Computed values

[r2SCAN] Ti6CuGe in Pm-3: cell volume per atom = 15.6 A^3/atom